Calculated properties

Task: estimate the GGA-PBEsol result for V8Ir [I4/mmm].
Answer: density of states within about 0.2 eV of the Fermi energy 1.084 states/eV per atom

Task: estimate the r²SCAN result for a (110) slab of ordered W0.5Mo0.5Ge2 (about 9 Å thick, with V for the outermost Mo).
Answer: density of states within about 0.2 eV of the Fermi energy 0.528 states/eV per atom, spin polarization around the Fermi energy 0.85 % and highest spin magnetic moment among all atomic sites 2.169 μB

Task: estimate the LDA result for Ta5Mo(100) surface [C2/m] (19.6 Å film).
Answer: density of states within about 0.2 eV of the Fermi energy 1.037 states/eV per atom

Task: estimate the GGA-PBEsol result for La3ScZn4(110) surface [P4/mmm] (7.4 Å film) (remark: doubtful).
Answer: density of states within about 0.2 eV of the Fermi energy 1.033 states/eV per atom

Task: estimate the r²SCAN result for the (10-10) surface of SnAs [P63/mmc] (3.4 Å film).
Answer: density of states within about 0.2 eV of the Fermi energy 0.462 states/eV per atom

Q: What does r²SCAN give for a (110) slab of TaPd2Zn (about 8 Å thick)?
A: The density of states within about 0.2 eV of the Fermi energy is 0.634 states/eV per atom.

Q: What does r²SCAN give for Ti2Fe3Pt4(001) surface [C2/m] (7.7 Å film) (remark: doubtful)?
A: The density of states within about 0.2 eV of the Fermi energy is 0.765 states/eV per atom, the spin polarization around the Fermi energy is -36.91 % and the highest spin magnetic moment among all atomic sites is 3.344 μB.

Task: estimate the LDA result for NiCu5(10-10) surface [P-3m1] (6.5 Å film).
Answer: density of states within about 0.2 eV of the Fermi energy 0.569 states/eV per atom, spin polarization around the Fermi energy -21.80 % and highest spin magnetic moment among all atomic sites 0.302 μB

Q: What does WC give for RuCo2Ni2Al5(110) surface [P4mm] (4.1 Å film)?
A: The density of states within about 0.2 eV of the Fermi energy is 0.984 states/eV per atom, the spin polarization around the Fermi energy is -22.80 % and the highest spin magnetic moment among all atomic sites is 0.655 μB.

Q: What does HSE give for Ti2CuH2(100) surface [I4/mmm] (6.2 Å film)?
A: The density of states within about 0.2 eV of the Fermi energy is 0.336 states/eV per atom.

Task: estimate the HSE result for Zr3NO(0001) surface [R-3] (20.8 Å film).
Answer: density of states within about 0.2 eV of the Fermi energy 0.371 states/eV per atom

Task: estimate the vdW-DF result for the (101) surface of Ti5WCo4 [P4/mmm] (11.8 Å film).
Answer: density of states within about 0.2 eV of the Fermi energy 1.256 states/eV per atom

Task: estimate the HSE result for Pd5In2Ge(100) surface [Pbam] (11.2 Å film).
Answer: density of states within about 0.2 eV of the Fermi energy 0.282 states/eV per atom

Q: What does N12 give for Sc2Cu2Sn(100) surface [P4/mbm] (10.6 Å film) (remark: doubtful)?
A: The density of states within about 0.2 eV of the Fermi energy is 0.832 states/eV per atom.

Task: estimate the HSE result for CoNiSi(110) surface [Pnma] (8.8 Å film).
Answer: density of states within about 0.2 eV of the Fermi energy 0.228 states/eV per atom, spin polarization around the Fermi energy 7.92 % and highest spin magnetic moment among all atomic sites 1.774 μB

Task: estimate the r²SCAN+SOC result for Nb6CP2 [C2/m].
Answer: density of states within about 0.2 eV of the Fermi energy 0.428 states/eV per atom

Q: What does HISS give for Sc2Pd2Ag(100) surface [P4/mbm] (3.7 Å film) (remark: doubtful)?
A: The density of states within about 0.2 eV of the Fermi energy is 0.659 states/eV per atom.

Task: estimate the r²SCAN result for the (001) surface of WIrCo2 [Cmcm] (8.3 Å film).
Answer: density of states within about 0.2 eV of the Fermi energy 0.778 states/eV per atom, spin polarization around the Fermi energy -23.86 % and highest spin magnetic moment among all atomic sites 1.371 μB

Task: estimate the r²SCAN+SOC result for InGaAsSb(110) surface [P4mm] (10.8 Å film).
Answer: density of states within about 0.2 eV of the Fermi energy 0.253 states/eV per atom

Q: What does GAM give for Nb3As2P(010) surface [Imm2] (15.2 Å film)?
A: The density of states within about 0.2 eV of the Fermi energy is 0.466 states/eV per atom.

Task: estimate the r²SCAN result for Ti2Sn(10-10) surface [P6_3/mmc] (4.1 Å film) (remark: doubtful).
Answer: density of states within about 0.2 eV of the Fermi energy 2.003 states/eV per atom

Task: estimate the HSE result for Y3Pt2AuZn3(10-10) surface [P-62m] (18.9 Å film).
Answer: density of states within about 0.2 eV of the Fermi energy 0.561 states/eV per atom

Task: estimate the BEEF-vdW result for the (010) surface of Sr2PtZn [P21/m] (6.6 Å film).
Answer: density of states within about 0.2 eV of the Fermi energy 0.496 states/eV per atom

Q: What does GGA-PBEsol give for Hf3PtAl3Ge2 [P-62m]?
A: The density of states within about 0.2 eV of the Fermi energy is 0.716 states/eV per atom, the shear modulus (VRH average) is 40.39 GPa, the VRH-averaged elastic modulus E is 110.5 GPa, the C11 is 172.7 GPa, the C12 is 131.7 GPa and the C13 is 107.9 GPa.